Calculated properties

rhombohedral CsCu2BiCl6 in R-3, at p = 0.5 GPa by hybrid DFT (HSE06) -> calculated E_g (direct) 3.589 eV
Ga3AlPSb3 in Cm by B1WC -> calculated E_g (direct) 0.808 eV
bismuthinite (bismuth sulfide) in Pnma, -1.6% axial strain in the [001] direction by HSE06+D3(BJ) -> calculated E_g (direct) 1.863 eV, strain energy E_s 1.236 meV atom⁻¹, uniaxial stress (tension positive) -1.062 GPa [expt.: Bi2S3 (Pnma): smallest direct gap 1.7 eV (electrodeposited film)]
orthorhombic CaCdHgF6 in Imm2 by DD-PBE0 -> calculated E_g (direct) 6.762 eV
tetragonal Cs2TiBr5I in I4mm by r²SCANh+SOC -> calculated E_g (direct) 1.906 eV
tetragonal Ag2HgGeS4 in I-42m, -3% isotropic strain within the (001) plane by hybrid DFT (HSE06) -> calculated E_g (direct) 1.403 eV, strain energy E_s 8.361 meV atom⁻¹, average in-plane stress (tensile positive) -1.962 GPa
monoclinic Na2CaHfTe4 in P2/m by WC -> calculated E_g (direct) 0.234 eV
rhombohedral Cd2Hg3Te5 in R3m by PBE0+SOC -> calculated E_g (direct) 0.609 eV
LaAuO2 in R-3m, at 8 GPa by DFT-PBEsol -> calculated E_g (direct) 2.354 eV
tetragonal SrAl2Te4 in P4/nbm, -1% isotropic strain within the (110) plane by DFT (LDA) -> calculated E_g (direct) 1.164 eV
rhombohedral GeSi3 in R-3m by vdW-DF3-opt1 -> calculated E_g (direct) 1.077 eV
tetragonal SiGe7 in P-4m2, -3% axial strain in the [110] direction by SCAN -> calculated E_g (direct) 0.411 eV